DFT results

## Li₂NbO₆Ta (space group R3, rhombohedral)
TASK results
computed smallest direct gap: 4.594 eV

## Cd₂SSe₂Zn (space group Cmc2₁, orthorhombic), +1.2% uniaxial strain along [100]
DFT (r2SCAN) results
computed smallest direct gap: 1.484 eV

## Mg2Cd3ZnO6 (space group P2/m)
HSE06@PBE results
computed smallest direct gap: 2.074 eV

## As₃B₄GaPSb (space group P1, triclinic), +2% biaxial strain in the (100) plane
PBE0 results
computed smallest direct gap: 3.087 eV